compound & space group & case & theory & remark & result \\
\hline
AlPt$_{2}$ & No. 62 & crystal structure from r2SCAN, cell edges b, a, c in order of increasing length & r2SCAN + spin-orbit coupling + Boltzmann transport with a constant mean free path & the same calculation in r2SCAN missed its lab check & apparent charge-carrier density from the modulus of the mean Hall constant at 295 K 3.21 ×10²² cm⁻³; carrier Hall mobility normalised to a mean free path of 1 nm at 295 K 1.16 cm²/Vs \\
AlLu$_{2}$Si$_{2}$ & No. 71 & relaxed using the r2SCAN functional, a the shortest axis and c the longest & r2SCAN + Boltzmann transport with a constant mean free path & this method missed its lab check; so anisotropic that a polycrystal's value can lie far from the mean & apparent charge-carrier density from the modulus of the mean Hall constant at 295 K 1.46 ×10²² cm⁻³; carrier Hall mobility normalised to a mean free path of 1 nm at 295 K 2.87 cm²/Vs \\
B2 MgAu & Pm-3m & r2SCAN structure & PBEsol + Boltzmann transport with a constant mean free path & the same calculation in r2SCAN missed its lab check & apparent charge-carrier density from the modulus of the mean Hall constant at 295 K 16.6 ×10²² cm⁻³; carrier Hall mobility normalised to a mean free path of 1 nm at 295 K 0.430 cm²/Vs \\
Pb$_{2}$Pd & No. 140 & r²SCAN geometry & PBEsol + Boltzmann transport with a constant mean free path & the same calculation in r2SCAN missed its lab check & apparent charge-carrier density from the modulus of the mean Hall constant at 295 K 4.11 ×10²² cm⁻³; carrier Hall mobility normalised to a mean free path of 1 nm at 295 K 1.24 cm²/Vs \\
ZrAs & Fm-3m & r2SCAN structure & r2SCAN + Boltzmann transport with a constant mean free path & this method missed its lab check; the lattice has imaginary phonons at 295 K in one or more functionals & apparent charge-carrier density from the modulus of the mean Hall constant at 295 K 3.15 ×10²² cm⁻³; carrier Hall mobility normalised to a mean free path of 1 nm at 295 K 1.93 cm²/Vs \\
Sn$_{4}$Rh$_{6}$B & No. 194 & r²SCAN geometry & HSE06 + Boltzmann transport with a constant mean free path & the same calculation in r2SCAN missed its lab check; so anisotropic that a polycrystal's value can lie far from the mean & apparent charge-carrier density from the modulus of the mean Hall constant at 295 K 1.05 ×10²² cm⁻³; carrier Hall mobility normalised to a mean free path of 1 nm at 295 K 1.70 cm²/Vs \\
AuHf$_{2}$ & No. 139 & r²SCAN geometry & HSE06 + Boltzmann transport with a constant mean free path & the same calculation in r2SCAN missed its lab check & apparent charge-carrier density from the modulus of the mean Hall constant at 295 K 0.989 ×10²² cm⁻³; carrier Hall mobility normalised to a mean free path of 1 nm at 295 K 2.81 cm²/Vs \\
ZrTe$_{3}$ & No. 11 & crystal structure from r2SCAN, cell edges b, a, c in order of increasing length & LAK + Boltzmann transport with a constant mean free path & the same calculation in r2SCAN missed its lab check; without dispersion, so weakly bound layers or chains may lie too far apart; so anisotropic that a polycrystal's value can lie far from the mean; numerically unsure, as it hardly conducts in one direction & apparent charge-carrier density from the modulus of the mean Hall constant at 295 K 0.194 ×10²² cm⁻³ \\
t-Bi$_{2}$Pt & - & r²SCAN geometry & PBEsol + Boltzmann transport with a constant mean free path & the same calculation in r2SCAN missed its lab check; without dispersion, so weakly bound layers or chains may lie too far apart & apparent charge-carrier density from the modulus of the mean Hall constant at 295 K 0.856 ×10²² cm⁻³; carrier Hall mobility normalised to a mean free path of 1 nm at 295 K 2.47 cm²/Vs \\
Ni$_{2}$LaGe$_{2}$ & No. 139 & r²SCAN geometry & HSE06 + Boltzmann transport with a constant mean free path & the same calculation in r2SCAN missed its lab check & apparent charge-carrier density from the modulus of the mean Hall constant at 295 K 5.74 ×10²² cm⁻³; carrier Hall mobility normalised to a mean free path of 1 nm at 295 K 0.936 cm²/Vs \\
Pt3Bi2S2 & I213 & r2SCAN structure & HSE06 + Boltzmann transport with a constant mean free path & the same calculation in r2SCAN missed its lab check & apparent charge-carrier density from the modulus of the mean Hall constant at 295 K 4.84 ×10²² cm⁻³; carrier Hall mobility normalised to a mean free path of 1 nm at 295 K 0.352 cm²/Vs \\
C15 Bi$_{2}$Cs & - & r²SCAN geometry & HSE06 + Boltzmann transport with a constant mean free path & the same calculation in r2SCAN missed its lab check; without dispersion, so weakly bound layers or chains may lie too far apart & apparent charge-carrier density from the modulus of the mean Hall constant at 295 K 14.5 ×10²² cm⁻³; carrier Hall mobility normalised to a mean free path of 1 nm at 295 K 0.277 cm²/Vs \\